r²SCAN gives Ag₂Ca₃Pt (Cmmm) a 44 component of the elastic stiffness tensor in Voigt notation of 25.0 GPa, a 55 component of the elastic stiffness tensor in Voigt notation of 25.3 GPa and a 66 component of the elastic stiffness tensor in Voigt notation of 17.0 GPa.
r²SCAN predicts that CoLaY (P2₁/m) has an average Bader charge of La of 0.48 e, an average Bader charge of Y of 1.18 e and an average Bader charge of Co of -1.66 e.